DFT results

[DFT-r2SCAN] cubic ReCoAlSi (F-43m): atomic volume = 12.2 Å3/atom
[DFT-r2SCAN] orthorhombic HgCd3O4 (Pmn2_1): atomic volume = 16.6 Å3/atom
[DFT-r2SCAN] monoclinic Cu5Si (P2_1): bulk modulus B = 163 GPa
[DFT-r2SCAN] AgMnS2 (I-42d), (102) surface: surface energy per unit area = 0.48 J/m2